Computed values

| Crystal | Case | Method | Remark | Result |
|---|---|---|---|---|
| Te-substituted Pbca Hf0.5Zr0.5O2 (antipolar orthorhombic), Te/(all cations) = 3.12% | stress-free, one quasi-random Zr16Hf15TeO64 cell | r2SCAN | not checked against measurements | calculated energy gap (counting any defect levels) 3.5 eV |
| Sc-doped rocksalt AlN with 20.8% of the cation sites substituted | stress-free, one quasi-random Al38Sc10N48 cell | PBEsol | the same calculation in HSE06 missed its lab check | calculated energy gap (counting any defect levels) 1.9 eV |
| 180° (010) wall between ferroelectric domains of Pca21 orthorhombic Hf0.5Zr0.5O2 | with the tetragonal pattern kept and the polar layers in register, cations ordered in planes that alternate along c, at +1% biaxial strain across the polar axis | r2SCAN+rVV10 | not checked against measurements | calculated energy gap (of a single domain, on the supercell's k-mesh) 4.5 eV; calculated energy gap (with the walls, on the supercell's k-mesh) 4.4 eV; E_VBM − E_VBM(single domain) 0.13 eV; conduction band edge energy referenced to the single-domain conduction band edge 0.02 eV |
| wurtzite Al0.75Sc0.25N:Ge with 6.25% cation-site substitution and 2.08% of cation sites vacant for charge compensation | stress-free, one quasi-random Al32Sc12Ge3N48 cell, uniform polarization reversal through the layered hexagonal structure | HSE06 on r2SCAN+rVV10 geometries | - | calculated energy gap (at the transition state) 3.3 eV |
| a 5-layer stack of BN in Ab Bc Ca Bc Ca stacking | sites lettered from the bottom, anions in capitals | rev-vdW-DF2 | not checked against measurements | calculated energy gap 4.1 eV |
| polar orthorhombic (Pca21) ZrO2 with Mg on 3.12% of the cation sites and W on 3.12% of the cation sites | stress-free, one quasi-random Zr30MgWO64 cell | PBEsol | not checked against measurements | calculated energy gap (counting any defect levels) 2.5 eV |
| layered hexagonal (held flat) AlN with Mg on 12.5% of the cation sites and Zr on 12.5% of the cation sites | stress-free, one quasi-random Al36Mg6Zr6N48 cell | LDA | the same calculation in HSE06 missed its lab check | calculated energy gap (counting any defect levels) 1.5 eV |
| tetragonal (P42/nmc) HfO2:Ba with Ba at a cation-site fraction of 3.12% and compensating V_O at an O-site fraction of 1.56% | clamped to the polar phase's (111) plane at -2% biaxial strain, in its own lowest orientation, one quasi-random Hf31BaO63 cell | r2SCAN+rVV10 | not checked against measurements; the tetragonal cell is distorted, and is tetragonal only on average | calculated energy gap (counting any defect levels) 4.7 eV |